First-principles data

Calculations on CaPbTe2 (P4/mmm) with MS0 yield a mean atomic volume of 33.6 Å^3/atom.
Calculations on Ti4Ga3 (Cmmm) with SevenNet-0 (machine-learned potential) yield a mean atomic volume of 16.5 Å^3/atom.
Calculations on Ga4AlAsSb4 (Cm) with PET-OMat-S (machine-learned potential) yield a mean atomic volume of 28.8 Å^3/atom.
Calculations on CsRbAg6Te4 (C2/m) with rev-vdW-DF2 yield a mean atomic volume of 36.7 Å^3/atom.
With r2SCAN+D3(BJ), we obtain for Ba2AuO2Cl (R-3m) a mean atomic volume of 25.6 Å^3/atom.
Calculations on PbSn2ZnSe3S (P1) with DFT-PBEsol yield a mean atomic volume of 26.4 Å^3/atom.
Calculations on K5LiSbAs (R3m) with optB86b-vdW yield a mean atomic volume of 34.5 Å^3/atom.
With WC, we obtain for CsKLaBiSe4 (P2/m) a mean atomic volume of 32.8 Å^3/atom.
Calculations on V2MnNi3Ga2 (Pn-3m) with DFT-PBEsol yield a mean atomic volume of 11.7 Å^3/atom.
Calculations on Co2FeNi (Pmm2) with SevenNet-l3i5 (machine-learned potential) yield a mean atomic volume of 11.0 Å^3/atom.
With DFT-r2SCAN, we obtain for V6Pd3NiAg2 (C2/m) a mean atomic volume of 13.9 Å^3/atom.
With SevenNet-l3i5+D3(BJ) (machine-learned potential), we obtain for RbLiSnBr3Cl3 (P1) a mean atomic volume of 31.1 Å^3/atom.
With DFT-r2SCAN, we obtain for Ir5Au (P2/m) a mean atomic volume of 14.8 Å^3/atom.
With DFT-r2SCAN, we obtain for CoCuAl (P21/m) a mean atomic volume of 12.2 Å^3/atom.
With r2SCAN-L, we obtain for K2LiHgF6 (Fm-3m) a mean atomic volume of 14.4 Å^3/atom.
Calculations on CoNi3 (I4/mmm) with EAM (force field) yield a mean atomic volume of 11.0 Å^3/atom.